Computed values

Within N12, PdCoNiSn4 [P1] (remark: doubtful: it includes the strain energy of another functional's geometry) is found to have a PdNi2Sn4–PdCo2Sn4 mixing energy (C2/m endmembers as reference) of -0.416 meV atom⁻¹.

Te substituting for S (site 2 of 4) in HfTiS2Se2 [P3m1] (1 in 12) was studied in rVV10, where its mean density of states in a window of roughly ±0.4 eV centred on EF equals 0.313 states/eV per atom.